DFT results

- hexagonal Ti2AlN(0001)/orthorhombic GeAsSe(001) interface: r²SCAN+rVV10 with HSE06 band edges (remark: this method failed a lab check: a barrier's change between two metals on one substrate) Φ_Bn 1.18 eV, Φ_Bp 1.10 eV
- Ru(0001) on Bi2O3(010) (bismite structure): r²SCAN+rVV10 with HSE06 band edges Φ_Bn 1.18 eV
- Fm-3m Ag(111) on R-3m Ca2AsI(0001): r²SCAN+rVV10 with HSE06 band edges (remark: this method failed a lab check: a barrier's change between two metals on one substrate) Φ_Bn 0.811 eV, Φ_Bp 1.29 eV
- P6/mmm NbB2(10-11) on P212121 BaSiO3(001): r²SCAN+rVV10 with HSE06 band edges (remark: this method failed a lab check: a barrier's change between two metals on one substrate) Φ_Bn 1.55 eV, Φ_Bp 4.91 eV
- cubic HoRh(111)/tetragonal Mg2NF(100) interface, fit 2: r²SCAN+rVV10 with HSE06 band edges (remark: this method failed a lab check: a barrier's change between two metals on one substrate; 4f levels left out) Φ_Bn 1.19 eV, Φ_Bp 2.48 eV
- tetragonal Ta5Si3(211)/tetragonal Ba2OTe(001) interface: r²SCAN+rVV10 with HSE06 band edges (remark: this method failed a lab check: a barrier's change between two metals on one substrate) Φ_Bn 0.602 eV, Φ_Bp 1.81 eV
- cubic LaSe(100)/tetragonal InGaAs2(100) [zincblende (110)] interface: r²SCAN+rVV10 with HSE06 band edges (remark: this method failed a lab check: a barrier's change between two metals on one substrate) Φ_Bn -0.114 eV, Φ_Bp 0.673 eV
- cubic Ag(111)/monoclinic InTaO4(010) interface: r²SCAN+rVV10 with HSE06 band edges (remark: this method failed a lab check: a barrier's change between two metals on one substrate) Φ_Bn 2.02 eV, Φ_Bp 3.34 eV
- orthorhombic IrGe(001)/tetragonal Ga2AsP(001) [zincblende (100)] interface: r²SCAN+rVV10 with HSE06 band edges (remark: this method failed a lab check: a barrier's change between two metals on one substrate) Φ_Bn 1.32 eV, Φ_Bp 0.438 eV
- orthorhombic V3B4(112)/rhombohedral RbYS2(0001) interface: r²SCAN+rVV10 with HSE06 band edges (remark: this method failed a lab check: a barrier's change between two metals on one substrate) Φ_Bn 2.92 eV, Φ_Bp 0.301 eV
- Fm-3m TiN(100) on Pbam PbZrO3(001): r²SCAN+rVV10 with HSE06 band edges (remark: this method failed a lab check: a barrier's change between two metals on one substrate) Φ_Bn 0.152 eV, Φ_Bp 3.38 eV
- Pt/InAlP2(110) contact: r²SCAN with HSE06 band edges (remark: this method failed a lab check: a barrier's change between two contacts on one III–V crystal; this method failed a lab check: a barrier's change between two nitrides or other such compounds on Si or Ge) Φ_Bn 1.20 eV, Φ_Bp 1.03 eV
- tetragonal ZrAl3(001)/monoclinic Ag2SiS3(001) interface: r²SCAN+rVV10 with HSE06 band edges (remark: this method failed a lab check: a barrier's change between two metals on one substrate) Φ_Bn 0.465 eV, Φ_Bp 2.04 eV
- P-6m2 WC(10-10) on Fm-3m SrS(100): r²SCAN+rVV10 with HSE06 band edges (remark: this method failed a lab check: a barrier's change between two metals on one substrate) Φ_Bn 1.82 eV, Φ_Bp 1.60 eV
- hexagonal Zr2InN(0001)/trigonal ZrSe2(0001) interface: r²SCAN+rVV10 with HSE06 band edges (remark: this method failed a lab check: a barrier's change between two metals on one substrate) Φ_Bn 0.156 eV, Φ_Bp 0.690 eV
- monolayer HfSe2 supported on Pb(111): r²SCAN+rVV10 with HSE06 band edges (remark: this method failed a lab check: a barrier's change between two contacts, against spectra) Φ_Bn 0.200 eV, Φ_Bp 0.936 eV
- monolayer HfS2 supported on Cu3Au(111): r²SCAN+rVV10 with HSE06 band edges (remark: this method failed a lab check: a barrier's change between two contacts, against spectra) Φ_Bn 0.277 eV, Φ_Bp 1.78 eV
- cubic YMg(110)/cubic Y2O3(110) interface: r²SCAN+rVV10 with HSE06 band edges (remark: this method failed a lab check: a barrier's change between two metals on one substrate) Φ_Bn 0.908 eV, Φ_Bp 4.77 eV
- tetragonal CoGa3(001)/hexagonal YCuO2(11-22) interface: r²SCAN+rVV10 with HSE06 band edges (remark: this method failed a lab check: a barrier's change between two metals on one substrate) Φ_Bn 1.53 eV, Φ_Bp 2.40 eV
- Cmcm BaPd(010) on F-43m TaRuSb(110): r²SCAN+rVV10 with HSE06 band edges (remark: this method failed a lab check: a barrier's change between two metals on one substrate) Φ_Bn 0.712 eV, Φ_Bp 0.535 eV
- Cu/BAs(110) contact: r²SCAN with HSE06 band edges (remark: this method failed a lab check: a barrier's change between two contacts on one III–V crystal; this method failed a lab check: a barrier's change between two nitrides or other such compounds on Si or Ge) Φ_Bn 1.46 eV, Φ_Bp 0.302 eV
- cubic CoGa(110)/cubic GaN(110) interface: r²SCAN+rVV10 with HSE06 band edges (remark: this method failed a lab check: a barrier's change between two metals on one substrate) Φ_Bn 1.17 eV, Φ_Bp 1.83 eV
- P63/mmc NiSb(10-10) on P-3m1 ZrS2(0001): r²SCAN+rVV10 with HSE06 band edges (remark: this method failed a lab check: a barrier's change between two metals on one substrate) Φ_Bn 0.255 eV, Φ_Bp 1.42 eV
- Pt(001) on baddeleyite-structured HfO2(−111): r²SCAN+rVV10 with HSE06 band edges Φ_Bn 2.78 eV; vs experiment: Pt on HfO2: Schottky barrier for electrons = 3.3 eV (film, from band gap minus valence band offset, XPS)